First-principles data

At the HSE06-D3(BJ)//r2SCAN+rVV10 level, the reaction OH* + phenol → OPh* + H2O on methylated a-SiO$_2$ representing SiOCH, with surface densities of 2.8 nm⁻² for Si-CH$_3$ and 1.4 nm⁻² for OH (1.45 nm² supercell) (remark: not checked against measurements; one patch of a glass that a learned potential made; the slab may have a lower form) shows a reaction energy before product desorption, relative to the separated reactants of -0.66 eV, a ΔE, separated reactants → separated products of -0.38 eV and an E$_{des}$ of the gaseous product of 0.28 eV. At the ωB97M-V//PBE0-D3(BJ) level, the gas-phase reaction Ta(iBu)F4 → TaF4 + iBu shows a reaction enthalpy for bond cleavage at 298 K of 278.7 kJ/mol, a reaction Gibbs free energy at 298 K and 1 bar of 223 kJ/mol, a reaction Gibbs free energy at 500 K and 1 bar of 183 kJ/mol and a reaction Gibbs free energy at 700 K and 1 bar of 143 kJ/mol. According to rev-vdW-DF2, Al(Me-amd) adsorbed on Al/Rh-terminated RhAl(110) (Me-amd: N,N'-dimethylacetamidinate) has a sum of net atomic Bader charges over the adsorbate of 1.13 e, an adsorbate-induced work function change, one adsorbate per 1.01 nm² of -1.56 eV and a highest-frequency harmonic mode of the adsorbate of 3057 1/cm. According to HSE06, a Hf atom (bonded to 5 O at 1.94 to 2.12 Å; 0.5 Å into the amorphous SiO2 from the SiO2/HfO2 interface nearest the channel's lower face) in a stack of Si(110)/SiO$_2$/HfO$_2$ stack (remark: one small model of the interface) has a ground-state intrinsic atomic orbital charge q$_{IAO}$ of Hf of 1.66 e. According to rev-vdW-DF2, the band of the rock of SiH2 bonded to two Si (the lower in wavenumber of 2 such; one mode per cell) at the reacting site before the step H* + H* → H2(g) (with one atom from each of two neighbouring top atoms that aren't dimerised (SiH-H and SiH-H); each site atom also has an outer H) on hydrogen-covered 2×1 silicon (001) surface (cell area 2.4 nm²) (remark: less sure, as it couples to atoms that were held) has a harmonic vibrational wavenumber ν̃ of 368 1/cm. At the r2SCAN+rVV10 level, polar Pca2₁ ZrO$_2$ containing Mn on 6.25% of cation sites together with compensating O-site vacancies on 3.12% of O sites (unstressed, one Zr$_{30}$Mn$_2$O$_{62}$ SQS, uniform polarization inversion, SA-type oxygen displacement across the cation planes, Pbcm structure on the path) shows an average relative displacement of anions and cations on polarization reversal of 0.705 angstrom and a path-averaged Z* per anion of -1.98 e. According to PW6B95-D3(BJ)//ωB97X-D3(BJ), the gas-phase protolysis Si(CH3)3(N(CH3)2) + CH3OH → Si(CH3)2(N(CH3)2)(OCH3) + CH4 (remark: the same calculation in ωB97M-V missed its lab check on activation energies) has a Δ‡H at 298 K (singlet PES, referenced to separated reactants) of 173.2 kJ/mol. According to r2SCAN+rVV10, the reaction Hf(NMe2)4 → Hf(NMe2)3* + NMe2* (Hf(NMe2)4 = tetrakis(dimethylamido)hafnium) at a full inhibitor layer of methanethiol (bound by MeSH → CH3S* + ½ H2; 6.1 per nm²), less one molecule per cell, on bare Cu(111) (1.48 nm² cell) (remark: not checked against measurements; the inhibitors move aside, over an unknown barrier) has an E$_{TS}$ relative to the separated reactants of -0.14 eV, an E$_a$ from the adsorbed state of 0.65 eV and a reaction energy before product desorption, relative to the separated reactants of -0.32 eV. At the PW6B95-D3(BJ)//ωB97X-D3(BJ) level, the product complex for the gas-phase ligand-exchange reaction NbF$_5$ + AlI$_3$ → NbF$_4$I + AlFI$_2$ (multiplicity: singlet) (remark: not checked against measurements) shows a H$_{rel}$ (298 K, separated reactants as zero) of -124.2 kJ/mol. According to PBEsol (partly with r2SCAN force constants) + T-matrix, an As$_{Si}$ center in beta-silicon nitride (q = -1, As displaced from the lattice site on relaxation, similar to a vacancy–interstitial complex) (remark: not checked against measurements; the defect's scattering is probably a little low; a weak resonance can come from the cell's size; this method makes the pure crystal's conductivity far too high) has a frequency of resonant phonon scattering of 4.0 THz. According to HSE06, an Er atom occupying a B lattice site in h-boron nitride (P63/mmc, No. 194) (with the pure elements as reservoirs) (remark: the guest's 4f shell is frozen; not checked against measurements) has a defect formation energy E^f for a mid-gap Fermi level of 3.73 eV, a most stable charge state with the Fermi level at midgap of 0.00 e, a formation energy E$_f$ of the defect with charge +1 for a Fermi level at the top of the valence band of 3.13 eV, a formation energy E$_f$ of the defect with charge 0 for a Fermi level at the top of the valence band of 3.73 eV and a formation energy E$_f$ of the defect with charge -1 for a Fermi level at the top of the valence band of 8.85 eV. At the CCSD(T)//ωB97X-D3(BJ) level, the ionizing collision of an electron with a free IBr molecule yielding I + Br⁺ + 2e (remark: not checked against measurements) shows a thermodynamic threshold energy at 0 K of 13.35 eV. At the r2SCAN with HSE06 band edges level, a B$_{i}$ center in indium aluminum nitride InAl$_7$N$_8$ (Cm) (ordered alloy) (remark: a lower state may be missing; the host's gap may be too narrow) shows an ε(2+/1+) − E$_v$ of 2.93 eV, an E$_c$ − ε(2+/1+) of 1.60 eV, an ε(1+/0) − E$_v$ of 3.75 eV, an E$_c$ − ε(1+/0) of 0.78 eV, an ε(0/1−) − E$_v$ of 4.23 eV and an E$_c$ − ε(0/1−) of 0.30 eV. According to r2SCAN ΔSCF on r2SCAN+rVV10 geometries, a Cl atom (bonded to 3 Mo of the surface) of reacted SiH2Cl2 (split into ClH2Si (on O) and Cl (on Mo)) on Mo(110)-(2×1)-O (θ = 1/2, 3-fold hollow sites) (θ = 0.89 nm⁻²) (remark: its lab check passed, but had no case like this; other products may be lower) has a Cl 2p3/2 core-level binding energy relative to E$_F$ (calibrated against one experimental peak) of 199.08 eV. According to harmonic transition-state theory on RPBE//rev-vdW-DF2, Ru(C$_2$H$_5$)* + O* → Ru(CH$_3$CH)* + OH* on Ru(10$\bar{1}$5) has a log₁₀(k$_1$/s⁻¹), forward step, per site with θ = 1 for each adsorbed reactant, T = 200 °C of -0.1, a log₁₀(k$_1$/s⁻¹), forward step, per site with θ = 1 for each adsorbed reactant, T = 300 °C of 2.2, a log₁₀(k$_1$/s⁻¹), forward step, per site with θ = 1 for each adsorbed reactant, T = 400 °C of 3.7 and a log10 of the reverse reaction rate per site in s⁻¹ at unit coverages and 300 °C of 1.9. At the ωB97M(2)//PBE0-D3(BJ) level, the gas-phase reaction Cu(nacnac)(vtms) → Cu(nacnac) + SiMe3(vinyl) (nacnac: N,N'-dimethyl-2,4-pentanediiminato, vtms: vinyltrimethylsilane) (remark: this method missed its lab check) shows a reaction enthalpy for bond cleavage at 298 K of 156.0 kJ/mol. At the B3LYP-D4/C-PCM level, Si-O bond breaking by acid hydrolysis (H$_3$O⁺, aqueous) in the Si(OSiH$_3$)(OH)F-OSiH$_3$ cluster model of SiO$_2$ (3 additional explicit water molecules, 1 M etchant, associative mechanism) (remark: this method missed its lab check; probably too high, as the hydronium must stay beside the bond) shows a free-energy increase ΔG at 25 °C between the two states identified by ωB97M-V as setting the barrier of 87.9 kJ/mol. At the HSE06 level, vacant O site near the boundary between non-crystalline Al$_2$O$_3$ and non-crystalline In$_3$GaZn$_2$O$_8$ (z = 0.4 Å into amorphous Al$_2$O$_3$, with z = 0 at interface 2) (remark: one site in one model; shallow levels aren't counted; a nearby site is lower; a lower state of another sort isn't counted; includes a wider rearrangement of the stack; a lower structure may be missing) shows a Fermi-level-independent charge state in the band gap of amorphous In$_3$GaZn$_2$O$_8$ of 2 e. According to B2GP-PLYP-D3(BJ)//ωB97X-D3(BJ), gaseous WOBr⁻ (triplet, anion of: bromooxotungsten) (remark: the singlet is spin-contaminated, so the true gap is probably about twice this; a ground state's spin is unsure) has an electronic energy difference (singlet minus triplet) of 0.27 eV. At the r2SCAN level, O-deficient site (V_O) with added Cl close to the a-HfO$_2$/a-In$_2$O$_3$ interface (z = 1.0 Å into amorphous HfO$_2$, with z = 0 at interface 1) (remark: one site in one model; a lower structure may be missing; not checked against measurements) shows a chlorine binding energy (positive when bound, relative to the free atom) for a midgap Fermi level in amorphous In$_2$O$_3$ of 2.26 eV and an energy gain on capture of a free Cl atom (positive if bound), Fermi level at the a-In$_2$O$_3$ conduction band minimum of 2.82 eV. According to r2SCAN-D4//ωB97X-D3(BJ), the gas-phase ion-pair formation e⁻ + TiF4(CO) → TiF4⁻ + CO⁺ + e⁻ (remark: not checked against measurements) has a thermodynamic threshold energy at 0 K of 12.82 eV. According to r2SCAN, an O atom (bonded to 2 In and 1 Ga; 2.54 Å from the defect) at interstitial H (charge -1; as H on metal; nearest metals In at 1.8 Å, In at 2.0 Å, Ga at 2.8 Å, In at 3.0 Å and In at 3.6 Å) in In-Ga-O in the amorphous phase (In:Ga at. ratio 1:2) (remark: not checked against measurements; a learned potential made the glass; usually not the lowest form at this charge; includes a lasting rearrangement of the glass; without the cell's charged background, about 0.2 eV higher per unit of positive charge; with the core hole its sign may differ) has an initial-state oxygen 1s core-electron binding energy minus its mean value in the film without defects of -0.83 eV and an initial-state O 1s core-level binding energy shift relative to the same atom in the defect-free structure of -0.57 eV. At the PBE0-D3(BJ) on r2SCAN+rVV10 geometries level, the reaction Si-N + H2O → Si-OH + H-N of one molecule with one Si-N bond in amorphous Si2N2O (at one 1.75 Å bond picked as typical, with the attacked Si bonded to 1 O and 3 N, and the leaving N to 3 Si at angles of 87° and 134° to the bond) (remark: the same calculation in r2SCAN+rVV10 missed its lab check on reaction energies; a learned potential made the glass; other bonds change too; the attacked bond doesn't fully break) shows a reaction energy relative to the gas-phase molecule and the pristine glass (negative = exothermic) of 0.65 eV. At the r2SCAN level, slip by [10-1] on (010) in HfSi2 (Cmcm) (between atomic planes 1.55 Å apart, axes c < a < b) (remark: not checked against measurements) shows a γ$_{usf}$ with in-plane atomic positions held fixed and relaxation along the plane normal of 1544 mJ/m², a normalised shear displacement at the peak of the γ-line, out-of-plane relaxation only of 0.25 and a maximum restoring stress, relaxation along the plane normal only of 19.92 GPa. According to r2SCAN, an In atom (with a share of the trapped electrons; neighbours O at 2.22, 2.22, 2.24 and 2.24 Å; nearest metal In at 2.75 Å; 3.97 Å from the defect) at interstitial H (charge -1; as a hydroxyl; nearest metals Zn at 2.6 Å, In at 2.6 Å, Zn at 3.0 Å, In at 3.0 Å and In at 3.2 Å) in a-In–Ga–Zn–O with cation ratio In:Ga:Zn = 5:1:3 (remark: a learned potential made the glass; it may ionize in a larger cell; metals trap two of the electrons, and in HSE06 such forms are almost never as stable as charge +1; includes a lasting rearrangement of the glass) has an increase in s-electron count within the atomic sphere relative to the same atom without the defect of 0.15. At the r2SCAN level, a Ga atom (neighbours O at 1.82, 1.89 and 1.90 Å; H at 1.55 Å; nearest metal Zn at 2.90 Å; 1.55 Å from the defect) at an O vacancy holding one H (charge +1; as H on metal; the missing O was bonded to 2 Ga and 1 Zn; nearest metals Ga at 1.8 Å, Zn at 2.3 Å, Ga at 2.3 Å, Zn at 3.1 Å and Ga at 3.1 Å) in a-In–Ga–Zn–O with cation ratio In:Ga:Zn = 1:3:6 (remark: not checked against measurements; a learned potential made the glass; without the cell's charged background, about 0.2 eV higher per unit of positive charge; with the core hole its sign may differ) shows an initial-state gallium 1s core-electron binding energy minus its mean value in the film without defects of 0.01 eV and an initial-state Ga 1s core-level binding energy shift relative to the same atom in the defect-free structure of 0.02 eV. According to HSE06, an O vacancy holding one H in amorphous In-Ga oxide (In:Ga = 1:1) (remark: a learned potential made the glass; not checked against measurements; the RPA puts such levels lower in energy; some of its traps are shallow in r2SCAN, and may ionise in a larger cell) has a spread (1σ) of the +1/-1 defect transition level over sites of 0.33 eV and a standard deviation among sites of the charge-state transition level (+1/-1), after any energetically downhill hop in either charge state of 0.29 eV. At the HSE06 (partly with r2SCAN force constants) + T-matrix and Boltzmann transport level, an Y$_{Zn}$ center in zinc(II) oxide (ZnO) (net charge +1 per defect, number density 1 x 10^20/cm^3, scattering by free charge carriers excluded) (remark: the same calculation in r2SCAN missed its lab check on dopants that give free carriers; the defect's scattering is probably a little low) shows a mean phonon-defect scattering rate τ⁻¹ at a frequency of 1.5 THz of 33 ns⁻¹, a mean phonon-defect scattering rate τ⁻¹ at a frequency of 2 THz of 71 ns⁻¹, a mean phonon-defect scattering rate τ⁻¹ at a frequency of 3 THz of 44 ns⁻¹ and a mean phonon-defect scattering rate τ⁻¹ at a frequency of 4 THz of 26 ns⁻¹. At the HSE06 on r2SCAN geometries level, an O atom (bonded to 2 In and 2 Zn at 1.98 to 2.24 Å) in In-Zn-O in the amorphous phase (In:Zn at. ratio 1:5) (pristine, quenched model 1) (remark: such values missed their lab check; a learned potential made the glass) shows a nuclear quadrupole coupling constant C_Q of ¹⁷O of -3.58 MHz. At the r2SCAN+rVV10 level, a bilayer of H-MoSTe (S-Mo-Te from the bottom) on WSe2 in AbA AcA stacking (stacking listed bottom to top, anions in uppercase, layers strained to a common in-plane lattice constant) (remark: not checked against measurements) shows a ΔE relative to AbA BaB stacking of 74.61 meV per unit cell, a spacing of the atomic planes bounding the van der Waals gap of 3.733 angstrom and a potential step (top vacuum minus bottom vacuum) of 1450.2 mV. According to ωB97M-V//ωB97X-D3(BJ), the gas-phase ion-pair formation e⁻ + Htfac → CF3C(OH)CHCO⁻ (rearranged) + CH3⁺ + e⁻ (parent molecule: trifluoroacetylacetone (enol)) (remark: not checked against measurements) has a thermodynamic threshold energy at 0 K of 10.07 eV. At the PBEsol level, Ga-substituted anatase TiO$_2$ with 2 Ga on the Ti sublattice and 1 vacancy on the O sublattice per 8 f.u. (most favorable arrangement found, no external stress) (remark: the same calculation in r2SCAN+rVV10 missed its lab check; the anatase cell is probably only metastable; these methods wrongly put other TiO2 phases below rutile) shows an energy difference ΔE relative to the rutile structure of -69.5 meV per formula unit.